Computed values

B2GP-PLYP-D3(BJ)//ωB97X-D3(BJ) gives dissociative electron ionisation of an isolated (CF$_3$)$_2$C=CH$_2$ molecule into F⁺, neutral CF$_3$C(CF$_2$)CH$_2$ and 2 outgoing electrons (parent molecule: hexafluoroisobutene) (remark: this method's mean absolute error is over its lab check's limit) a thermochemical onset at 0 K of 22.19 eV.
ωB97M-V//ωB97X-D3(BJ) predicts that the gas-phase dissociative ionization e⁻ + Hacac → CH3C(CH)OH + CH3CO⁺ + 2 e⁻ (parent molecule: acetylacetone (enol)) has a thermochemical onset at 0 K of 11.65 eV.
ωB97M-V//ωB97X-D3(BJ) gives the gas-phase dissociative electron attachment e⁻ + SnMe3(acac) → SnMe2(acac) + CH3⁻ (acac: acetylacetonato) (remark: not checked against measurements) a thermochemical onset at 0 K of 2.79 eV.
PBE0-D3(BJ)//ωB97X-D3(BJ) predicts that the gas-phase dissociative ionization e⁻ + TaCl5(PMe3) → TaCl5⁺ + PMe3 + 2 e⁻ (remark: not checked against measurements) has a thermochemical onset at 0 K of 11.61 eV.
ωB97M-V//ωB97X-D3(BJ) predicts that the gas-phase dissociative electron attachment e⁻ + Ti(SMe)4 → Ti(SMe)3⁻ (rearranged) + SMe (remark: not checked against measurements; far from the other functionals) has a thermochemical onset at 0 K of 1.21 eV.
PBE0-D3(BJ)//ωB97X-D3(BJ) gives gas-phase formation of the bare P⁺ ion via e⁻ + P(NH$_2$) → P⁺ + NH$_2$ + 2e⁻ (remark: not checked against measurements; a ground state's spin is unsure) a thermochemical onset at 0 K of 13.71 eV.
CCSD(T)//ωB97X-D3(BJ) predicts that the gas-phase dissociative ionization e⁻ + SiMeCl → SiCl + CH3⁺ + 2 e⁻ (remark: not checked against measurements) has a thermochemical onset at 0 K of 12.91 eV.
PBE0-D3(BJ)//ωB97X-D3(BJ) predicts that the gas-phase DEA channel Co(SiCl$_3$)(CO)$_2$ + e⁻ → Co(CO)$_2$ + SiCl$_3$⁻ (remark: not checked against measurements; the double hybrid and the other functionals disagree; a ground state's spin is unsure) has a thermochemical onset at 0 K of -0.63 eV.
PBE0-D3(BJ)//ωB97X-D3(BJ) gives the gas-phase dissociative electron attachment e⁻ + i-C3F7I → CF3CFI + CF3⁻ (parent molecule: heptafluoro-2-iodopropane) (remark: not checked against measurements) a thermochemical onset at 0 K of 1.97 eV.
B2GP-PLYP-D3(BJ)//ωB97X-D3(BJ) gives the gas-phase ion-pair formation e⁻ + ZnMeBr → ZnBr⁻ + CH3⁺ + e⁻ (remark: not checked against measurements) a thermochemical onset at 0 K of 10.66 eV.
ωB97M-V//ωB97X-D3(BJ) predicts that the gas-phase dissociative electron attachment e⁻ + Sn(tBu)(NMe2)2 → Sn(tBu)(NMe2)⁻ + NMe2 (remark: not checked against measurements) has a thermochemical onset at 0 K of 0.55 eV.
r2SCAN-D4//ωB97X-D3(BJ) predicts that the gas-phase ion-pair formation e⁻ + SeMe(CF3) → Se(CF3)⁻ + CH3⁺ + e⁻ (remark: not checked against measurements) has a thermochemical onset at 0 K of 9.91 eV.
CCSD(T)//ωB97X-D3(BJ) gives the gas-phase dissociative electron attachment e⁻ + InCl(NEtMe) → In(NEtMe) + Cl⁻ (remark: not checked against measurements) a thermochemical onset at 0 K of -1.21 eV.
PBE0-D3(BJ)//ωB97X-D3(BJ) gives the gas-phase ion-pair formation e⁻ + Sb(SiMe3)2 → Sb(SiMe3)⁻ + SiMe3⁺ + e⁻ (remark: not checked against measurements) a thermochemical onset at 0 K of 7.31 eV.
ωB97M-V//ωB97X-D3(BJ) gives the gas-phase dissociative ionization e⁻ + TiCl2(OtBu) → TiCl2 + OtBu⁺ (rearranged) + 2 e⁻ (remark: not checked against measurements) a thermochemical onset at 0 K of 10.41 eV.
PBE0-D3(BJ)//ωB97X-D3(BJ) gives the gas-phase dissociative ionization e⁻ + Ir(Me-amd)2 → Ir(Me-amd) + Me-amd⁺ (rearranged) + 2 e⁻ (Me-amd: N,N'-dimethylacetamidinato) (remark: not checked against measurements) a thermochemical onset at 0 K of 13.23 eV.
r2SCAN-D4//ωB97X-D3(BJ) gives the gas-phase dissociative electron attachment e⁻ + SbH2(iPr) → SbH2 + iPr⁻ (remark: not checked against measurements) a thermochemical onset at 0 K of 2.28 eV.
PBE0-D3(BJ)//ωB97X-D3(BJ) gives the gas-phase ion-pair formation e⁻ + ZnF(acac) → ZnF⁻ + acac⁺ (rearranged) + e⁻ (acac: acetylacetonato) (remark: not checked against measurements) a thermochemical onset at 0 K of 10.47 eV.
CCSD(T)//ωB97X-D3(BJ) predicts that the gas-phase dissociative ionization e⁻ + SiMe2(OH) → SiMe(OH)⁺ + CH3 + 2 e⁻ (remark: not checked against measurements) has a thermochemical onset at 0 K of 10.42 eV.
r2SCAN-D4//ωB97X-D3(BJ) predicts that the gas-phase dissociative ionization e⁻ + AlH2(NEt2) → AlH(NEt2) + H⁺ + 2 e⁻ (remark: not checked against measurements) has a thermochemical onset at 0 K of 17.05 eV.
CCSD(T)//ωB97X-D3(BJ) gives the reaction B(SH)$_3$(g) + e⁻ → B(SH)$_2$⁺(g) + SH(g) + 2e⁻ (remark: not checked against measurements) a thermochemical onset at 0 K of 11.23 eV.
ωB97M-V//ωB97X-D3(BJ) gives the loss of H⁻ from SiH(CF$_3$) on gas-phase electron attachment to leave neutral Si(CF$_3$) (remark: not checked against measurements) a thermochemical onset at 0 K of 2.54 eV.
B2GP-PLYP-D3(BJ)//ωB97X-D3(BJ) gives the gas-phase dissociative ionization e⁻ + VO(NH2)3 → VO(NH2)2 + NH2⁺ + 2 e⁻ (remark: not checked against measurements) a thermochemical onset at 0 K of 14.54 eV.
ωB97M-V//ωB97X-D3(BJ) gives the gas-phase dissociative ionization e⁻ + SnMe3(dmp) → SnMe2(dmp)⁺ + CH3 + 2 e⁻ (dmp: 3-dimethylaminopropyl) (remark: not checked against measurements) a thermochemical onset at 0 K of 7.37 eV.
r2SCAN-D4//ωB97X-D3(BJ) gives the gas-phase dissociative ionization e⁻ + RuOI2 → RuI2⁺ + O + 2 e⁻ (remark: not checked against measurements; a ground state's spin is unsure) a thermochemical onset at 0 K of 13.27 eV.
B2GP-PLYP-D3(BJ)//ωB97X-D3(BJ) gives the gas-phase ion-pair formation e⁻ + Ge(iPr)Cl3 → Ge(iPr)Cl2⁺ + Cl⁻ + e⁻ (remark: not checked against measurements) a thermochemical onset at 0 K of 7.90 eV.
CCSD(T)//ωB97X-D3(BJ) gives the gas-phase ion-pair formation e⁻ + AlMeBr2 → AlMeBr⁺ + Br⁻ + e⁻ (remark: not checked against measurements) a thermochemical onset at 0 K of 7.97 eV.
ωB97M-V//ωB97X-D3(BJ) predicts that the gas-phase dissociative ionization e⁻ + SiCl(OMe)2 → Si(OMe)2⁺ + Cl + 2 e⁻ (remark: not checked against measurements) has a thermochemical onset at 0 K of 11.20 eV.
B2GP-PLYP-D3(BJ)//ωB97X-D3(BJ) gives the gas-phase electron-impact dissociative ionization CH$_3$CHF + e⁻ → CH$_3$⁺ + CHF + 2e⁻ (parent molecule: 1-fluoroethyl radical) (remark: not checked against measurements) a thermochemical onset at 0 K of 13.61 eV.
ωB97M-V//ωB97X-D3(BJ) gives the reaction SeH(NCO)(g) + e⁻ → SeH⁺(g) + NCO(g) + 2e⁻ (remark: not checked against measurements) a thermochemical onset at 0 K of 12.21 eV.
r2SCAN-D4//ωB97X-D3(BJ) gives dissociative electron attachment to gas-phase CF$_2$Cl$_2$ yielding CF$_2$Cl⁻ + Cl (remark: not checked against measurements) a thermochemical onset at 0 K of 1.44 eV.
ωB97M-V//ωB97X-D3(BJ) gives the gas-phase dissociative electron attachment e⁻ + GeH(OH)2 → GeH(OH) + OH⁻ (remark: not checked against measurements) a thermochemical onset at 0 K of 0.97 eV.